| Compound | Theory | Remark | Log10 of the high-pressure rate constant in s⁻¹ (200 °C) | Log10 of the high-pressure rate constant in s⁻¹ (300 °C) | Log10 of the high-pressure rate constant in s⁻¹ (400 °C) |
|---|---|---|---|---|---|
| gas-phase reaction WO(OiPr)4 → W(O)H(OiPr)3 + Me2CO | transition-state theory on ωB97M(2)//PBE0-D3(BJ) | not checked against measurements | -6.3 | -2.8 | -0.4 |
| gas-phase reaction Ti(OMe)3(OiPr) → TiH(OMe)3 + Me2CO | transition-state theory on CCSD(T)//PBE0-D3(BJ) | not checked against measurements; the saddle lies below the separated products | -8.7 | -4.8 | -2.1 |
| gas-phase reaction AsH2(iPr) → AsH + C3H8 | transition-state theory on PBE0-D3(BJ)//ωB97M-V | not checked against measurements; the products need a change of spin | -8.8 | -4.9 | -2.2 |
| the gas-phase reaction Zn(iBu)Cl → ZnHCl + Me2C=CH2 | transition-state theory on ωB97M(2)//PBE0-D3(BJ) | not checked against measurements | -9.2 | -5.3 | -2.5 |